DFT results

Calculations on Cl on the O site in monoclinic O2Zr (charge +2, spin 1/2, on the O site with 3 Zr at a mean 2.09 Å, about C1 symmetry, nucleus: Zr with 7 O at 2.06 to 2.30 Å and 1 Cl at 2.95 Å, 2.19 Å from the atom with the most spin) with HSE06 (remark: this charge is never the stable one; the isotropic part is numerically unsure by about 3 MHz; the isotropic part lacks core polarization) yield an A(⁹¹Zr) principal value (smallest in magnitude) of 6.80 MHz, an A(⁹¹Zr) principal value (middle in magnitude) of 7.37 MHz and an A(⁹¹Zr) principal value (largest in magnitude) of 8.17 MHz.